First-principles data

* GaPdMg (I4mm, #107): MACE-MPA-0 (machine-learned potential) (remark: without LO-TO splitting) ω_max(Γ) 262 cm⁻¹
* TiNiSi2 (P4/nmm): PET-OMat-S (machine-learned potential) (remark: without LO-TO splitting) ω_max(Γ) 384 cm⁻¹
* AuPt2Fe (P4/mmm, #123): EAM (force field) (remark: doubtful: it relaxed to a cell whose proportions differ from the given one's by over 8%; without LO-TO splitting) ω_max(Γ) 227 cm⁻¹
* CoRuLaB2 (I-4m2, #119): MACE-MPA-0 (machine-learned potential) (remark: without LO-TO splitting) ω_max(Γ) 571 cm⁻¹
* Sn2SrSe3 (Pmc2_1, #26): PET-OMAD-S (machine-learned potential) (remark: without LO-TO splitting) ω_max(Γ) 180 cm⁻¹
* VTi3C3 (Cmcm, #63): PET-MAD-S 1.6 (machine-learned potential) (remark: without LO-TO splitting) ω_max(Γ) 664 cm⁻¹
* AuCu3Al2 (I41/amd): PBEsol (remark: without LO-TO splitting) ω_max(Γ) 333 cm⁻¹
* CoRuNb (P6_3/mmc, #194): PBEsol (remark: without LO-TO splitting) ω_max(Γ) 259 cm⁻¹
* MgLiCl2Br (P2_1/m, #11): PBEsol (remark: without LO-TO splitting) ω_max(Γ) 362 cm⁻¹
* Ni5Pt4 (C2/m, #12): SevenNet-l3i5 (machine-learned potential) (remark: without LO-TO splitting) ω_max(Γ) 216 cm⁻¹
* RhYMg (P-62m, #189): PET-OMAD-S (machine-learned potential) (remark: without LO-TO splitting) ω_max(Γ) 311 cm⁻¹
* Ag3AuS2 (Ibam): PET-OMAD-S (machine-learned potential) (remark: doubtful: it relaxed to a cell whose proportions differ from the given one's by over 8%; without LO-TO splitting) ω_max(Γ) 287 cm⁻¹
* Cs2Tl3Cl5 (C2/m): MACE-MPA-0 (machine-learned potential) (remark: without LO-TO splitting) ω_max(Γ) 165 cm⁻¹
* Pd4Pt4Mg (I4/mmm, #139): EAM (force field) (remark: without LO-TO splitting) ω_max(Γ) 356 cm⁻¹
* ordered Hf0.8Ti0.2N (I4/m, #87): PBEsol (remark: without LO-TO splitting) ω_max(Γ) 565 cm⁻¹
* Sc3As2S (Immm, #71): PBEsol (remark: without LO-TO splitting) ω_max(Γ) 291 cm⁻¹
* In3AuBa (I4mm, #107): MACE-MPA-0 (machine-learned potential) (remark: without LO-TO splitting) ω_max(Γ) 132 cm⁻¹
* Pt5Mo (P-62m, #189): PET-OMat-S (machine-learned potential) (remark: without LO-TO splitting) ω_max(Γ) 178 cm⁻¹
* Fe2Co3Ni2 (R3m): EAM (force field) (remark: without LO-TO splitting) ω_max(Γ) 299 cm⁻¹
* BiZr2Sc (Cmcm, #63): PET-OMAD-S (machine-learned potential) (remark: without LO-TO splitting) ω_max(Γ) 196 cm⁻¹
* ZrAuGa (F-43m): PBEsol (remark: without LO-TO splitting) ω_max(Γ) 197 cm⁻¹
* SiBiTe3 (P-31m): rVV10 (remark: without LO-TO splitting) ω_max(Γ) 464 cm⁻¹
* Ga3Pd (Cmcm, #63): PET-MAD-S 1.6 (machine-learned potential) (remark: without LO-TO splitting) ω_max(Γ) 230 cm⁻¹
* Rh3Nb2Mg (P4/mmm, #123): PET-OMAD-S (machine-learned potential) (remark: without LO-TO splitting) ω_max(Γ) 290 cm⁻¹
* AlCo2Ru (Fm-3m, #225): PET-OMat-S (machine-learned potential) (remark: without LO-TO splitting) ω_max(Γ) 306 cm⁻¹
* MgGe2I6 (C2/m, #12): rVV10 (remark: without LO-TO splitting) ω_max(Γ) 215 cm⁻¹
* AlRu4Ta3 (R-3m, #166): PBEsol (remark: without LO-TO splitting) ω_max(Γ) 316 cm⁻¹
* In2Mg2Sr2Ba (R-3m, #166): PBEsol (remark: without LO-TO splitting) ω_max(Γ) 209 cm⁻¹
* NiCu8 (I4/mmm): PBEsol (remark: without LO-TO splitting) ω_max(Γ) 242 cm⁻¹
* TaHf4N4 (I4/m, #87): PBEsol (remark: without LO-TO splitting) ω_max(Γ) 587 cm⁻¹
* AgPdCa4 (P4/mcc, #124): PBEsol (remark: without LO-TO splitting) ω_max(Γ) 207 cm⁻¹
* AgP3O8 (C2/m): PBEsol (remark: without LO-TO splitting) ω_max(Γ) 1266 cm⁻¹